| Formula | Symmetry | Case | Theory | Remark | Result |
|---|---|---|---|---|---|
| Pu₂Ir₃Rh₃B₄ | P6/mmm | neutral Ir(Rh), pure-element reservoirs, 24-atom supercell | DFT (r2SCAN) | doubtful: it includes the strain energy of another functional's geometry | E_f 0.01 eV |
| V₈Ru(110) slab | I4/mmm | film 18.8 angstroms in thickness | DFT (r2SCAN) | - | E_surf 2.94 J m-2 |
| Y₈Ag₂Ga | C2/m | - | SCAN+rVV10 | - | density of electronic states g(E) within roughly 0.4 eV on either side of the Fermi level 0.832 states/eV per atom |
| Au4In2Sb | P21/m | neutral In-on-Au antisite (10-fold site), 28-atom cell | DFT (r2SCAN) | - | density of electronic states g(E) within roughly 0.4 eV on either side of the Fermi level 0.387 states/eV per atom |
| K2NaSbCl6 | R3 | neutral K vacancy (site 1 of 2), 30-atom cell | DFT (r2SCAN) | - | total spin moment per cell 1 μB; maximum local spin moment 0.211 μB |
| Mg8O2AsS5 | Cc | middle pair | r2SCAN+D3(BJ)-ATM | doubtful | computed largest energy gap near the Fermi level 1.681 eV |
| Zr3MnAl3Si2 | P-62m | (10-10) surface, 22.7 Å film | r2SCAN+rVV10 | - | computed band gap E_g 0.00 eV |
| Zr3GaO | Cmcm | (100) surface, 6.9 Å film | DFT (PBEsol) | - | E_vac − E_F 3.23 eV |
| Rh2Pt4In5Sn3 | Pm | - | HISS | - | computed band gap E_g 0.00 eV |
| Mo₃VTe₂Se₆ | Pm | - | DFT-LDA | - | density of electronic states g(E) within roughly 0.4 eV on either side of the Fermi level 0.410 states/eV per atom |
| Li₂TlBiCl₆ | R3̄ | - | SOGGA | - | computed largest energy gap near the Fermi level 3.170 eV; computed occupied-unoccupied gap 3.170 eV |
| Sr₂ZnGa₄Al₃ | P4̄m2 | neutral V(Sr), simulation box of 30 atoms | WC | - | density of electronic states g(E) within roughly 0.4 eV on either side of the Fermi level 0.319 states/eV per atom |
| Ba₂PI | R3̄m | - | DFT (r2SCAN) | - | enthalpy of formation -1.77 eV per atom |
| PdNi₃B₂ | Fmm2 | neutral V(Pd), simulation box of 36 atoms | DFT (r2SCAN) | - | density of electronic states g(E) within roughly 0.4 eV on either side of the Fermi level 0.581 states/eV per atom |
| Ba₅RhAu₂(010) slab | Pbam | film 13.4 angstroms in thickness | HISS | - | computed band gap E_g 0.00 eV |
| InAl₃AsSb₃ | P1 | neutral V(Al) (site 3 of 3), simulation box of 32 atoms | DFT (r2SCAN) | - | average outward displacement of the defect's nearest neighbors -0.170 angstrom; largest host-atom relaxation distance 0.303 angstrom |
| MgCd₅S₂Se₄ | R3 | P(Se) (next to 3 Cd and 1 Mg), 1-in-8 replacement | hybrid DFT (HSE06) | - | lattice parameter a 7.379 angstrom; lattice constant c 20.68 angstrom; average distance from the dopant site to its 4 nearest neighbors 2.564 angstrom; ΔV/V (per-atom volumes) -0.762 % |
| Ti₄TaRu(110) slab | C2/m | film 11.6 angstroms in thickness | DFT (PBEsol) | - | density of electronic states g(E) within roughly 0.2 eV on either side of the Fermi level 1.294 states/eV per atom |
| Sr₆Rh₂Ag(112̄0) slab | P3̄1m | film 3.7 angstroms in thickness | DFT (r2SCAN) | - | E_surf 0.62 J m-2 |
| ScAlGe | P4/nmm | - | BEEF-vdW | doubtful: it includes the strain energy of another functional's geometry | enthalpy of formation -0.48 eV per atom |
| ScCuSe₂ | P2/m | - | PET-OMAD-S (machine-learned potential) | - | polycrystalline shear modulus in the Voigt-Reuss-Hill approximation 33.49 GPa; Young's modulus (Voigt–Reuss–Hill average) 85.86 GPa; ν_VRH 0.282 |
| bismuth oxyselenide (Bi₂O₂Se) | I4/mmm | - | PBEsol+SOC | - | computed largest energy gap near the Fermi level 0.284 eV; computed occupied-unoccupied gap 0.284 eV |
| Hf2Zr2C3 | P-1 | (001) surface, 11.2 Å film | MS-B86bl | doubtful: it includes the strain energy of another functional's geometry | E_surf 2.04 J m-2 |
| triclinic CaGe₂O₅ | - | - | DFT-LDA | - | computed band gap E_g 2.69 eV |